PBEsol on r2SCAN+rVV10 geometries run on a free-standing (111) film of 6 cation layers cut from monoclinic (P21/c) HfO2, bare, doped with 1 Ti for Hf per 49 Å² cell, dopants in the outermost cation layer (remark: the same calculation in r2SCAN+rVV10 missed its lab check) finished: segregation energy from the film's middle (negative if favorable) = -0.321 eV per Ti